| compound | symmetry | system | method | DOS near EF (about ±0.4 eV) [states/eV per atom] |
|---|---|---|---|---|
| orthorhombic TaW3S4Se4 | Pmm2, No. 25 | neutral V_Se center (next to 3 W), calculated in a cell of 24 atoms | rev-vdW-DF2 | 0.387 |
| Ag5Ge2O6 | P-31m | neutral Ag vacancy (10-fold site), 39-atom cell | DFT-PBEsol | 0.126 |
| trigonal Zr3IrRh2Zn3 | P31m, No. 157 | neutral V_Rh center, calculated in a cell of 27 atoms | r²SCAN+SOC | 0.702 |
| Mg4Rh2PtAu | R-3m | neutral Pt vacancy, 32-atom cell | WC | 0.290 |